Simulation summary

HgZnSe₂ in Cm, no. 8 | Stillinger-Weber (force field) | E_rel (reference: Cm ordering, 58% unlike pairs) 9.003 meV atom⁻¹
Nb₄Se₃S₅ in P3m1, no. 156 | HISS (remark: doubtful: it includes the strain energy of another functional's geometry) | E_rel (reference: Cm ordering, 58% unlike pairs) 3.531 meV atom⁻¹